{"formula": "cyclo[CCCHCHCH] adsorbed on Si-terminated PtSi(011) (axes b < a < c) precovered with 12.7 Pt per nm²", "case": "simulation cell of 1.58 nm² in the surface plane", "xc": "optB88-vdW//rev-vdW-DF2", "remark": "the same calculation in rev-vdW-DF2 missed its lab check on clean surfaces; the surface itself rearranges; the layer rearranges into a lower form than its reference; the layer is metastable", "E_f (vs. CH4(g), H2(g)) [eV]": 6.50, "adsorption energy relative to that on the clean surface (positive = destabilized) [eV]": 0.51}
{"formula": "HfO2 in the antipolar Pbca structure with a cation-site Ti doping level of 6.25%", "case": "on a (111) polar-phase template at -2% epitaxial strain, in its own energetically favored orientation, one Hf30Ti2O64 quasirandom configuration", "xc": "DFT (PBEsol)", "remark": "not checked against measurements", "shortest pseudocubic lattice parameter [angstrom]": 4.941, "b_pc (a_pc ≤ b_pc ≤ c_pc) [angstrom]": 4.998, "longest pseudocubic lattice constant [angstrom]": 5.169}
{"formula": "non-crystalline SnO2", "case": "one N2 molecule, most stable site in a single supercell, center 1.88 Å from the nearest unperturbed host atom, shortest guest–host distance d(N–O) = 2.39 Å", "xc": "rev-vdW-DF2 on r2SCAN+rVV10 geometries", "remark": "not checked against measurements; a learned potential made the glass; for the intact gas, which may also react with the glass", "incorporation energy relative to the isolated gas species (negative if bound) [eV]": 2.34}
{"formula": "InAl3As4", "sg": "P-43m", "case": "Rh on In's site, an ordered alloy", "xc": "DD-RSH-CAM", "PL FWHM (300 K, electron capture, initial charge 0) [eV]": 0.28}
{"formula": "CO/α-cristobalite SiO2(101) with 4.9 NH2 nm⁻²", "case": "undissociated, 0.61 molecules/nm²", "xc": "HSE06-D3//r2SCAN+rVV10", "remark": "not checked against measurements; the surface is metastable, as it has a lower form; at best metastable, as a reacted form is lower in r2SCAN+rVV10", "adsorption energy E_ads (negative = exothermic) [eV]": -0.21}
{"formula": "the reactant complex of the gas-phase reaction MoH2Cp2 + Si(OH)3(Si(OH)3) → MoH(Si(OH)3)Cp2 + SiH(OH)3", "case": "singlet; second reactant: a molecular model of an oxygen vacancy, which is an Si-Si bond; surface modeled: silica", "xc": "r2SCAN-D4//ωB97X-D3(BJ)", "remark": "not checked against measurements", "enthalpy change from the free reactants at 298 K [kJ mol⁻¹]": -52.7}
{"formula": "Si (001) (2×1 phase, Cl-capped elsewhere)", "case": "band of the bend of SiH bonded to two Cl and Si (the higher in wavenumber of 2 such; one mode per cell) at the reacting site after the step SiHCl3(g) → SiHCl2* + Cl* (at the two atoms of one dimer (bare Si and bare Si)), lateral cell size 2.4 nm²", "xc": "DFT (PBEsol)", "remark": "not checked against measurements; the product may have lower forms", "integrated IR absorption intensity per cell, polarised along the surface normal [km/mol]": 2.5}
{"formula": "amorphous In-Ga-Zn oxide (In:Ga:Zn = 2:3:1)", "case": "O atom (bonded to 1 In and 2 Ga; 3.26 Å from the defect) at an O vacancy (charge 0; the missing O was bonded to 2 In and 2 Ga; nearest metals Ga at 1.6 Å, In at 1.8 Å, In at 2.5 Å, Ga at 2.8 Å and Zn at 2.9 Å)", "xc": "HSE06 on r2SCAN geometries", "remark": "such values missed their lab check; a learned potential made the glass", "¹⁷O quadrupolar coupling constant C_Q [MHz]": 5.88}
{"formula": "F adsorbed on clean Pd(111), coverage 1.3 nm⁻²", "case": "reaction 1/2 F2(g) → F(surface), lateral cell area of 0.79 nm²", "xc": "r2SCAN+rVV10", "remark": "this method missed its lab check; its electronic state is in doubt; r2SCAN+rVV10's magnetism here may be an artefact", "integral reaction energy at this coverage, averaged from zero coverage [eV]": -2.51}
{"formula": "amorphous indium gallium oxide with an atomic In:Ga ratio of 2:1", "case": "O atom (bonded to 1 In and 2 Ga; 2.74 Å from the defect) at interstitial H (charge -1; as H on metal; nearest metals Ga at 1.8 Å, In at 1.9 Å, Ga at 2.5 Å, Ga at 2.9 Å and Ga at 3.1 Å)", "xc": "r2SCAN meta-GGA", "remark": "not checked against measurements; a learned potential made the glass; usually not the lowest form at this charge; without the cell's charged background, about 0.2 eV higher per unit of positive charge; with the core hole its sign may differ", "ΔE_B(O 1s, initial state) with respect to the pristine-film O average [eV]": -0.01, "O 1s binding energy shift without final-state effects, relative to the same atom in the absence of the defect [eV]": -0.08}
{"formula": "[AsO(C2H3O2)(OH)]⁻(aq)", "case": "trigonal pyramidal, singlet, ligand bound by 1 carboxyl O; ligand, in any protonation state: acetate", "xc": "B3LYP-D4/C-PCM with no outer waters", "As–O_carboxyl bond distance [angstrom]": 2.034, "bond distance between arsenic and the oxo oxygen [angstrom]": 1.682, "As–OH bond length [angstrom]": 1.848}
{"formula": "gallium nitride", "case": "Cd–Mn complex (Cd_{Ga}–Mn_{Ga}), charge 0, spin 3/2, about Cs symmetry, nucleus: Ga with 4 N at 1.94 to 1.97 Å, 3.17 Å from the atom with the most spin, mean of 2 alike", "xc": "PBEsol on HSE06 geometries", "remark": "the isotropic part lacks core polarization", "isotropic hyperfine parameter a(⁶⁹Ga) [MHz]": 15.1, "anisotropic part (A∥ − a_iso)/2 of the ⁶⁹Ga hyperfine interaction [MHz]": 0.98}
{"formula": "baddeleyite-type hafnia", "case": "Ba–H complex (Ba_{Hf}–H_{i}), spin-polarized, total moment 1 μB at charge state 0 and 0 μB at charge state -1, not the lowest-energy structure but a metastable one at charge state -1", "xc": "HSE06 hybrid DFT", "remark": "one charge is never the lowest (negative U)", "(0/−1) defect level above the top of the valence band [eV]": 1.37, "(0/−1) defect level below the bottom of the conduction band [eV]": 4.35}
{"formula": "amorphous gallium zinc oxide with an atomic Ga:Zn ratio of 1:5", "case": "O atom (neighbours Ga at 1.80 Å (which has 4 O), Ga at 1.82 Å (4 O), Zn at 1.96 Å (4 O)), no defects, quench #1, broadening = 1 eV, energy calibrated to expt. ZnO peak", "xc": "r2SCAN with a full core hole", "remark": "such values missed their lab check; a learned potential made the glass", "O K-edge absorption onset at a cross section of 0.25 Mb [eV]": 532.82, "intensity-weighted mean energy of the O K-edge absorption (528–548 eV) [eV]": 538.76, "O K-edge absorption peak energy (single peak) [eV]": 537.5}
{"formula": "clean ruthenium (0001) surface", "case": "ordered monolayer of the carboxylic acid C7HF5O2 (R-COOH → RCOO* + ½ H2, R = pentafluorophenyl), 1-molecule cell, 2.65 molecules/nm²", "xc": "optB88-vdW on rev-vdW-DF2 geometries", "remark": "this kind of calculation missed its lab check; such changes were mostly too negative; noisy by about 0.05 eV", "WF shift vs. uncoated substrate [eV]": -0.05}
{"formula": "near-interface Si dangling bond with three Si back-bonds at SiO2/Si(001)", "case": "0.7 Å into the Si from interface 2, total charge 0, reaction: Si-H → bare Si + H in a nearby bond", "xc": "r2SCAN + harmonic transition-state theory", "remark": "one path at one site in one model; the products have a lower arrangement; only H's modes are counted; no tunnelling; the same calculation in HSE06 missed its lab check", "KIE (k_H/k_D) of the reverse reaction at 125 °C": 2.1, "KIE (k_H/k_D) of the reverse reaction at 400 °C": 1.7}
{"formula": "amorphous indium zinc oxide with an atomic In:Zn ratio of 5:1", "case": "O atom (bonded to 3 In and 1 Zn; 2.78 Å from the defect) at an O vacancy holding one H (charge -1; as H on metal; the missing O was bonded to 3 In; nearest metals In at 1.7 Å, In at 2.0 Å, In at 2.3 Å, In at 2.9 Å and Zn at 3.4 Å)", "xc": "r2SCAN meta-GGA", "remark": "not checked against measurements; a learned potential made the glass; the structure isn't a minimum in HSE06; it may ionize in a larger cell; metals trap two of the electrons, and in HSE06 such forms are almost never as stable as charge +1; without the cell's charged background, about 0.2 eV higher per unit of positive charge; with the core hole its sign may differ", "ΔE_B(O 1s, initial state) with respect to the pristine-film O average [eV]": 0.31, "O 1s binding energy shift without final-state effects, relative to the same atom in the absence of the defect [eV]": 0.05}
{"formula": "gaseous BMe3(NMe3)", "case": "name: trimethyl(trimethylamine)boron", "xc": "binary-encounter-Bethe (BEB) theory on G0W0 levels//ωB97X-D3(BJ)", "remark": "not checked against measurements", "electron-impact ionisation rate coefficient for Maxwellian electrons at kT = 2 eV [m³/s]": 5.1e-16, "electron-impact ionisation rate coefficient for Maxwellian electrons at kT = 3 eV [m³/s]": 4.5e-15, "electron-impact ionisation rate coefficient for Maxwellian electrons at kT = 5 eV [m³/s]": 3.1e-14, "electron-impact ionisation rate coefficient for Maxwellian electrons at kT = 10 eV [m³/s]": 1.6e-13}
{"formula": "N2O* → NO* + N* on Ir(111) precovered with 9.7 O/nm²", "case": "simulation cell of 1.03 nm² in the surface plane", "xc": "harmonic transition-state theory on RPBE//rev-vdW-DF2", "remark": "the layer rearranges into a higher form than its reference, and a lower one may exist; the search may have missed a lower arrangement of the layer; the reactant is unbound in this method, so this means little", "log10 k_fwd (s⁻¹) at 200 °C": -8.2, "log10 k_fwd (s⁻¹) at 300 °C": -4.9, "log10 k_fwd (s⁻¹) at 400 °C": -2.6}
{"formula": "tetragonal (P42/nmc) HfO2 with Mg on 3.12% of the cation sites, compensating vacancies on 1.56% of the O sites and uncompensated vacancies on 1.56% of the O sites", "case": "stress-free, one quasi-random Hf31MgO62 cell", "xc": "DFT (PBEsol)", "remark": "not checked against measurements; the tetragonal cell is distorted, and is tetragonal only on average; the cell is held, and may deform if free", "tr(ε_∞)/3": 5.30}
{"formula": "gas-phase reaction Ir(Me-amd)(CO)2 + N2H4 → Ir(Me-amd)(NH2)2(CO)2", "case": "Me-amd: N,N'-dimethylacetamidinate", "xc": "transition-state theory with Eckart tunneling on ωB97M-V//ωB97X-D3(BJ)", "remark": "this method missed its lab check on rates; spin-contaminated; may be far slower at low pressure", "log10 k at 100 °C (high-pressure limit, k in cm³ molecule⁻¹ s⁻¹)": -44.5, "log10 k at 200 °C (high-pressure limit, k in cm³ molecule⁻¹ s⁻¹)": -38.4, "log10 k at 300 °C (high-pressure limit, k in cm³ molecule⁻¹ s⁻¹)": -34.3, "log10 k at 400 °C (high-pressure limit, k in cm³ molecule⁻¹ s⁻¹)": -31.3}
{"formula": "amorphous indium gallium oxide with an atomic In:Ga ratio of 3:1", "case": "O atom (bonded to 3 In at 2.05 to 2.15 Å), quenched structure 7, no defects", "xc": "r2SCAN meta-GGA", "remark": "such values missed their lab check; a learned potential made the glass", "¹⁷O quadrupolar coupling constant C_Q [MHz]": 4.38, "quadrupolar asymmetry parameter η_Q": 0.10}
{"formula": "zinc telluride", "case": "Ge incorporated on the Zn sublattice (Ge_{Zn}), charge-neutral", "xc": "PBEsol (partly with r2SCAN force constants) + T-matrix and Boltzmann transport", "remark": "the same calculation in r2SCAN missed its lab check; from a small supercell, whose images affect the defect strongly", "lattice thermal conductivity at 300 K for a defect concentration of 1 × 10¹⁷ cm⁻³ [W/m-K]": 21.0, "300 K lattice thermal conductivity at a defect density of 1E18 cm-3 [W/m-K]": 18.1, "κ_L at 300 K with 1 × 10¹⁹ defects/cm³ [W/m-K]": 12.5, "κ_ph (T = 300 K, N_def = 1 × 10²⁰ cm⁻³) [W/m-K]": 7.16, "k_L (300 K, defect conc. 1e21 cm⁻³) [W/m-K]": 3.13}
{"formula": "rock-salt MgO co-substituted on the Mg site by 2 Ga and 2 Li in 16 formula units", "case": "lowest-energy arrangement among those sampled, no residual stress, space group P4/mmm, pseudocubic axes a ≤ b ≤ c, single domain, 0 K, constant-strain conditions", "xc": "DFT-LDA", "remark": "the same calculation in r2SCAN+rVV10 missed its lab check; r2SCAN+rVV10 misses the rise in permittivity seen in real (Be,Mg)O films", "Tr(ε_static)/3": 11.8, "static relative permittivity along the a axis": 12.9, "static ε_r along b": 11.2, "static relative permittivity along the c axis": 11.2}